Computed values

Crystal, Space group, System, Method, net spin moment [μ_B/atom]
Fe2SeTe(11-20) slab, "P-6m2, no. 187", 4.0 Å thick film, DFT (PBE), 1.5
rutile VO2(100) slab, -, 11.3 Å thick film, DFT (PBE), 0.3